DFT results

At the HSE06 level, trigonal InMnVH₆ in P312, trigonal (remark: doubtful) shows a calculated electronic band gap of 0.91 eV.
According to HSE06, tetragonal GaN in P4₂/mnm, tetragonal has a calculated electronic band gap of 3.19 eV. When GaN (hexagonal, P63mc) is measured, the band gap is 3.4 eV.
At the r2SCAN level, rhombohedral Na₄BaP₂ in R3̄m, rhombohedral (on the lattice of Na4BaAs2) shows a calculated electronic band gap of 1.24 eV.
At the HSE06 level, monoclinic ordered CuAlS₁.₅Te₀.₅ in C2, monoclinic (+0.75% biaxial strain in the (100) plane) shows a calculated electronic band gap of 2.36 eV.
At the DD-RSH-CAM+SOC level, monoclinic ZrSe₂Br₂ in C2/m, monoclinic (-1.2% biaxial strain in the (001) plane) shows a calculated electronic band gap of 2.51 eV.
According to GLLB-SC, orthorhombic ordered Ge₀.₁₂₅Si₀.₈₇₅ in Pmm2, orthorhombic (+2% uniaxial strain along [001]) has a calculated electronic band gap of 0.77 eV.
According to TASK, CaIrSn in P4/nmm (+1.5% biaxial strain in the (001) plane) has a calculated electronic band gap of 0.00 eV.
At the AM05 level, monoclinic CuAlGaS₃Br in Cm, monoclinic shows a calculated electronic band gap of 1.18 eV.
According to HSE06, tetragonal BaAuIn₃ in I4mm, tetragonal (+1% biaxial strain in the (110) plane) has a calculated electronic band gap of 0.00 eV.
At the PBEsol level, cubic ScHfIrCu in F4̄3m, cubic shows a calculated electronic band gap of 0.00 eV.
According to PBEsol, tetragonal MgCuZn in I4mm, tetragonal has a calculated electronic band gap of 0.00 eV.
At the r2SCAN level, tetragonal Hf₄PbGe in I422, tetragonal shows a calculated electronic band gap of 0.00 eV.